Calculated properties

HISS predicts that Al3 Co3 Hf1 Ru3 Zr2 [Imm2] has a theoretical energy gap of 0.9 eV.
TM gives Sb substituting for Se (site 3 of 4) in Ti2WMoSe8 [Imm2] (1 in 16) an electronic DOS in a window of about ±0.4 eV centered on the Fermi energy of 0.341 states/eV per atom.